Task: estimate the BEEF-vdW result for Fe_Pd (site 1 of 3) in rhombohedral CuPd3Se6 in R3 (sublattice concentration 1/12) (remark: doubtful).
Answer: energy of substitution 0.25 eV

Q: What does WC give for a film, in (11-20) orientation, of SnSc2N (with a thickness of about 10 Å, orientation given in the ordered crystal's own axes)?
A: The average DOS within approximately ±0.2 eV of the Fermi level is 0.473 states/eV per atom.

Q: What does SCAN+rVV10 give for an ultrathin sheet of trigonal Al2Mg2S3Te2 in P-3m1 (1-layer-thick film)?
A: The cleavage energy Ecl is 0.21 J/m2.

Q: What does DFT-PBEsol give for tetragonal CuFe4Hf5(101) surface in P4/mmm (9.1 Å thick layer)?
A: The surface energy per unit area is 2.80 J/m2.

Q: What does DD-RSH-CAM give for Ag3TaSSe3 in R3m?
A: The calculated largest gap near EF is 3.256 eV and the calculated E_gap (HOMO-LUMO) is 3.256 eV.

Q: What does DFT-PBEsol give for neutral v_Ru (14-fold site) in rhombohedral Al2NiRu4Ti in R-3m (32 atoms per supercell)?
A: The average DOS within approximately ±0.4 eV of the Fermi level is 0.751 states/eV per atom.

Task: estimate the hybrid DFT (HSE06) result for monoclinic ZnC4H4O4 in C2.
Answer: length of lattice vector a 7.603 angstrom, unit-cell edge length b 6.267 angstrom and lattice constant c 6.429 angstrom

Q: What does MACE-MPA-0 (machine-learned potential) give for tetragonal PdPt3Co4 in P4/mmm?
A: The elastic stiffness constant C44 is 132.6 GPa and the Poisson's ratio νH in the Hill approximation is 0.293.

Q: What does DFT-PBEsol give for neutral v_Sb in tetragonal ScSbTe in I4/mmm (30-site supercell, all Δμ = 0 relative to the elemental phases) (remark: doubtful)?
A: The E_f is -0.69 eV.

Q: What does rev-vdW-DF2 give for Bi_Hg in stannite HgCu2SiTe4 (sublattice concentration 1/5) (remark: doubtful)?
A: The total spin magnetic moment of the cell is 0.380 μ_B and the maximum site-projected spin moment is 0.076 μ_B.

Task: estimate the DFT (r2SCAN) result for Mg substituting for Pd in TaPd in P4/nmm (1 in 16).
Answer: energy of substitution 1.50 eV

Task: estimate the HISS+SOC result for a sheet of SnPt2O6 in C2/m (1 layer).
Answer: valence band maximum below the vacuum level 9.00 eV

Task: estimate the r²SCAN+rVV10 result for Rh2Ni3 in Immm.
Answer: volume 12.0 A^3/atom

Task: estimate the hybrid DFT (HSE06) result for neutral v_Na in rhombohedral Na3Cs3As2 in R-3m (32-site supercell, all Δμ = 0 relative to the elemental phases) (remark: doubtful: it includes the strain energy of another functional's geometry).
Answer: E_f 1.16 eV

Task: estimate the OFR2 result for Ag_Sr in cubic double perovskite TaAlSr2O6 (sublattice concentration 1/8).
Answer: calculated largest gap near EF 3.801 eV and calculated E_gap (HOMO-LUMO) 0.000 eV

Task: estimate the DFT-PBEsol result for tetragonal Bi2AuY(100) surface in P4/nmm (9.2 Å thick layer) (remark: doubtful).
Answer: average DOS within approximately ±0.2 eV of the Fermi level 0.537 states/eV per atom

Q: What does DFT (r2SCAN) give for hexagonal PbMgSSe(11-20) surface in P-6m2 (3.9 Å thick layer)?
A: The calculated E_gap is 2.43 eV.

Q: What does HSE06+D3(BJ) give for Hf3TaS2Se6 in P2/m?
A: The E_f is -1.43 eV/atom.

Task: estimate the DFT (r2SCAN) result for pyrite-type SnN2(001) surface (5.1 Å thick layer).
Answer: valence band maximum below the vacuum level 4.33 eV

Q: What does hybrid DFT (HSE06) give for monoclinic Ga7Cu2Sr3(100) surface in C2/m (9.1 Å thick layer) (remark: doubtful: it includes the strain energy of another functional's geometry)?
A: The surface energy per unit area is 0.73 J/m2.

Q: What does DFT (r2SCAN) give for Mn_Ni in tetragonal CuNiTi4 in P4/mmm (sublattice concentration 1/4)?
A: The energy of substitution is 0.75 eV.

Task: estimate the r²SCAN+rVV10 result for Fe_Sb (site 2 of 3) in trigonal SbTe in P-3m1 (sublattice concentration 1/24) (remark: doubtful).
Answer: energy of substitution 0.51 eV

Task: estimate the SG4 result for As_Te in tetragonal SnGa4Sb2Te in I-42m (sublattice concentration 1/4) (remark: doubtful: it includes the strain energy of another functional's geometry).
Answer: energy of substitution 0.23 eV

Q: What does PET-OMat-S (machine-learned potential) give for neutral v_Zr in orthorhombic Al3Au2IrZrHf2 in Amm2 (36-site supercell, all Δμ = 0 relative to the elemental phases)?
A: The E_f is 3.10 eV.